First-principles data

compound, space group, method, V/N [A^3/atom]
CuVO3, Cmcm, DFT (r2SCAN), 13.7
MgTi2S4, R3m, r2SCAN+rVV10, 19.5
rubidium lead trichloride, "Im-3, #204", DFT (r2SCAN), 34.6
Ta2VCo3, R-3m, DFT-PBE, 13.2
uranium copper germanide (U3Cu4Ge4), "Immm, #71", DFT (r2SCAN), 18.1
cesium copper chloride (Cs2Cu2Cl5), "P4/mmm, #123", r2SCAN+rVV10, 26.1
TiTa2Os3Si3, Ima2, DFT-PBE, 14.7
double perovskite cesium sodium yttrium fluoride, -, r2SCAN0, 18.2
TiMo8Pt, P4mm, DFT-PBE, 15.8
Th6PdGe2, I4/mcm, DFT (r2SCAN), 27.4
intermetallic Ac12Ni2Sn3, "I4/mmm, #139", DFT (r2SCAN), 36.9
Co-monticellite (CaCoSiO4), -, DFT (r2SCAN), 12.2